r2SCAN+D3(BJ) run on tetragonal PbSnO₂ in #119 (remark: doubtful: it includes the strain energy of another functional's geometry) finished: E − E(Pmma ordering) = -2.182 meV per atom
LAK run on monoclinic ordered Si₀.₅Ge₀.₅ in #15 (remark: doubtful: it includes the strain energy of another functional's geometry) finished: E − E(Pmma ordering) = -4.805 meV per atom